Computed values

Ti$_4$NbN$_5$ in R-3m, in the unit cell of Hf$_4$NbN$_5$
functional: SCAN
N(E) within ~0.2 eV of E$_F$: 0.502 states/eV per atom

HfSnSSe$_3$ in P3m1, external pressure of 1.5 GPa
functional: PBE+D3(BJ)
relative volume change: -3.982 %